Computed values

* Ni1 Se4 (P21): r²SCAN+rVV10 calculated density 5.66 g/cm^3, signed distance to the hull of all other phases (positive above) 33 meV/atom, E_coh 3.32 eV per atom, total DOS at the Fermi energy 0.14 per eV per atom
* PuCmFe4 (R-3m): DFT (r2SCAN) calculated density 12.00 g/cm^3, signed distance to the hull of all other phases (positive above) 24 meV/atom, E_coh 4.26 eV per atom, total DOS at the Fermi energy 1.04 per eV per atom
* Co1 I7 Ti1 Y1 (C2/m): r²SCAN+U+rVV10 calculated density 5.07 g/cm^3, signed distance to the hull of all other phases (positive above) 87 meV/atom
* W2MoO7 (Cmmm): r²SCAN+U+rVV10 calculated density 7.54 g/cm^3, signed distance to the hull of all other phases (positive above) 227 meV/atom, total DOS at the Fermi energy 0.15 per eV per atom
* Ca3P2 (Pnma): DFT (r2SCAN) calculated density 2.41 g/cm^3, E_coh 3.94 eV per atom [experimental value: Ca3P2 (phase not stated): density 2.51 g/cm³]
* LaMoN3 (R3c): DFT (r2SCAN) calculated density 7.00 g/cm^3, signed distance to the hull of all other phases (positive above) -7 meV/atom, E_coh 5.88 eV per atom
* Mg9 Mn6 O20 V5 (I-4m2): r²SCAN+U calculated density 4.64 g/cm^3, signed distance to the hull of all other phases (positive above) 52 meV/atom
* Cu2 O3 Si1 (P21): DFT (r2SCAN) calculated density 4.30 g/cm^3, signed distance to the hull of all other phases (positive above) 49 meV/atom, E_coh 5.22 eV per atom
* C1 Mo4 Ta1 (P213): DFT (r2SCAN) calculated density 11.15 g/cm^3, signed distance to the hull of all other phases (positive above) 374 meV/atom, E_coh 6.21 eV per atom, total DOS at the Fermi energy 0.94 per eV per atom
* As2 Hg1 S4 (P21/c): DFT (r2SCAN) calculated density 4.39 g/cm^3, signed distance to the hull of all other phases (positive above) 22 meV/atom, E_coh 2.72 eV per atom
* Al1 Cu1 P1 Y1 (P4/nmm): r²SCAN+rVV10 calculated density 4.59 g/cm^3, signed distance to the hull of all other phases (positive above) 227 meV/atom, E_coh 4.77 eV per atom, total DOS at the Fermi energy 0.38 per eV per atom
* NaRh2NbO6 (C2/m): DFT (r2SCAN) calculated density 5.16 g/cm^3, signed distance to the hull of all other phases (positive above) 120 meV/atom, E_coh 5.24 eV per atom
* C2 Hf1 Mn2 (P-1): DFT (r2SCAN) calculated density 9.18 g/cm^3, signed distance to the hull of all other phases (positive above) 69 meV/atom, E_coh 6.02 eV per atom, total DOS at the Fermi energy 0.35 per eV per atom
* Au2 Hf1 Pt1 Sr1 (P21/m): DFT (r2SCAN) calculated density 12.88 g/cm^3, signed distance to the hull of all other phases (positive above) 53 meV/atom, E_coh 5.05 eV per atom, total DOS at the Fermi energy 0.38 per eV per atom
* ponomarevite (K4Cu4OCl10): r²SCAN+U calculated density 2.74 g/cm^3, signed distance to the hull of all other phases (positive above) -12 meV/atom [experimental value: density 2.78 g/cm³ (ponomarevite, measured specific gravity)]
* As2 Sn1 Zn1 (R3m): r²SCAN+rVV10 calculated density 5.56 g/cm^3, signed distance to the hull of all other phases (positive above) 41 meV/atom, E_coh 3.03 eV per atom, total DOS at the Fermi energy 0.02 per eV per atom [experimental value: As2 Sn1 Zn1 (chalcopyrite, I-42d): density 5.53 g/cm³ (pycnometric)]
* As1 B1 F6 (P21/c): DFT (r2SCAN) calculated density 2.79 g/cm^3, signed distance to the hull of all other phases (positive above) -1 meV/atom, E_coh 4.43 eV per atom
* C1 O6 Pt1 Sn1 (Pmn21): r²SCAN+rVV10 calculated density 6.51 g/cm^3, signed distance to the hull of all other phases (positive above) 46 meV/atom, E_coh 5.11 eV per atom
* Sc3 Si1 (Pnma): DFT (r2SCAN) calculated density 3.09 g/cm^3, signed distance to the hull of all other phases (positive above) 47 meV/atom, E_coh 4.68 eV per atom, total DOS at the Fermi energy 0.55 per eV per atom
* ordered Hg0.5Cd0.5Te0.5Se0.5 (R3m): r²SCAN+rVV10 calculated density 6.83 g/cm^3, signed distance to the hull of all other phases (positive above) 41 meV/atom, E_coh 2.22 eV per atom
* Si3 W4 (I-43d): DFT (r2SCAN) calculated density 13.00 g/cm^3, signed distance to the hull of all other phases (positive above) 268 meV/atom, E_coh 6.49 eV per atom, total DOS at the Fermi energy 0.29 per eV per atom
* Al1 Cu1 (P213): DFT (PBEsol) calculated density 5.66 g/cm^3, signed distance to the hull of all other phases (positive above) 70 meV/atom, total DOS at the Fermi energy 0.26 per eV per atom [experimental value: Al1 Cu1 (η, C2/m): density 5.31 g/cm³]
* Cr1 Mn2 O6 W1 (P1): r²SCAN+U calculated density 6.55 g/cm^3, signed distance to the hull of all other phases (positive above) 66 meV/atom
* Fe4 Si7 (P-4c2): DFT (r2SCAN) calculated density 5.40 g/cm^3, signed distance to the hull of all other phases (positive above) 193 meV/atom, E_coh 4.76 eV per atom, total DOS at the Fermi energy 0.20 per eV per atom
* La1 Ni2 Te5 Y1 (C2): r²SCAN+rVV10 calculated density 7.16 g/cm^3, signed distance to the hull of all other phases (positive above) 78 meV/atom, E_coh 4.44 eV per atom, total DOS at the Fermi energy 0.30 per eV per atom
* orthorhombic SnSe (Pnma): vdW-DF3-opt2 calculated density 6.13 g/cm^3, signed distance to the hull of all other phases (positive above) -92 meV/atom, total DOS at the Fermi energy 0.01 per eV per atom [experimental value: density 6.18 g/cm³ (theoretical (fully dense) density)]
* TiVSiO5 (C2/c): r²SCAN+U calculated density 3.77 g/cm^3, signed distance to the hull of all other phases (positive above) 17 meV/atom
* S3 Sc2 (Fddd): r²SCAN+rVV10 calculated density 2.94 g/cm^3, signed distance to the hull of all other phases (positive above) -112 meV/atom, E_coh 5.75 eV per atom [experimental value: density 2.91 g/cm³ (orthorhombic, 298 K), cohesive energy 5.71 eV per atom (heats of formation)]
* B1 Ge1 O5 Sc1 (P-1): DFT (r2SCAN) calculated density 4.74 g/cm^3, signed distance to the hull of all other phases (positive above) 50 meV/atom, E_coh 6.22 eV per atom
* In2 O6 Sn1 Zn1 (R3): r²SCAN+rVV10 calculated density 7.10 g/cm^3, signed distance to the hull of all other phases (positive above) 32 meV/atom, E_coh 4.60 eV per atom
* rutile SnO2: r²SCAN+rVV10 calculated density 6.95 g/cm^3, E_coh 5.01 eV per atom [experimental value: density 7 g/cm³ (288 to 298 K), cohesive energy 330 kcal/mol (atomization energy per formula unit)]
* Bi2 Cu4 S5 (R-3m): DFT (r2SCAN) calculated density 6.53 g/cm^3, signed distance to the hull of all other phases (positive above) 118 meV/atom, E_coh 3.38 eV per atom, total DOS at the Fermi energy 0.37 per eV per atom